{"compound": "Mg3ZnSe2Te2", "space_group": "Pmm2", "method": "DFT (PBEsol)", "bulk elastic modulus [GPa]": 44}
{"compound": "Ag5Cu3", "space_group": "Amm2", "system": "uniaxial [010] strain of +1.6%, laterally clamped", "method": "DFT (r2SCAN)", "mean nearest-neighbor separation [Å]": 2.635, "d_min(Ag–first shell) [Å]": 2.656, "maximum first-shell bond length around silver [Å]": 3.146}